Simulation summary

Q: What does HISS give for the (010) surface plane of Sc₂Te₃ (scandium(III) telluride) (space group Immm) (11.5 Å thick) (remark: doubtful: it includes the strain energy of another functional's geometry)?
A: The surface energy is 0.27 J/m².

Task: estimate the LDA result for the (101) surface plane of RhPd₅ (space group P4/mmm) (10.6 Å thick) (remark: doubtful: it includes the strain energy of another functional's geometry).
Answer: surface energy 2.28 J/m²

Q: What does HSE06 give for the (112̄0) surface plane of InSnBr₃ (space group R3c) (15.9 Å thick) (remark: doubtful: it includes the strain energy of another functional's geometry)?
A: The surface energy is 0.06 J/m².

Task: estimate the LDA result for the (100) surface plane of Ti₂IrSi₂ (space group P4/mbm) (6.1 Å thick) (remark: doubtful: it includes the strain energy of another functional's geometry).
Answer: surface energy 2.58 J/m²

Task: estimate the r2SCAN result for the (100) surface of Pd8As2P (space group C2/m) (6.7 Å film).
Answer: surface energy 1.18 J/m²

Task: estimate the HSE06 result for the (010) surface of MgPb2SSe2 (space group Imm2) (5.9 Å film).
Answer: surface energy 0.09 J/m²

Q: What does PBEsol give for the (100) surface plane of Co₃NiCu₃ (space group I4mm) (3.7 Å thick)?
A: The surface energy is 2.45 J/m².

Q: What does HSE06 give for the (110) surface plane of Sc₄HfCu₅ (space group P4/mmm) (9.0 Å thick) (remark: doubtful: it includes the strain energy of another functional's geometry)?
A: The surface energy is 1.44 J/m².

Task: estimate the HISS result for the (010) surface plane of NiAgIn₂ (space group Imm2) (6.5 Å thick) (remark: doubtful: it includes the strain energy of another functional's geometry).
Answer: surface energy 0.95 J/m²

Task: estimate the SevenNet-l3i5 (machine-learned potential) result for the (100) surface plane of PtNi₃ (space group I4/mmm) (7.2 Å thick).
Answer: surface energy 2.23 J/m²

Q: What does HISS give for the (100) surface plane of Fe₄CoPt₃ (space group I4/mmm) (5.6 Å thick) (remark: doubtful: it includes the strain energy of another functional's geometry)?
A: The surface energy is 1.73 J/m².

Q: What does MACE-MPA-0 (machine-learned potential) give for the (001) surface plane of orthorhombic TlO₄Cl (11.2 Å thick)?
A: The surface energy is 0.09 J/m².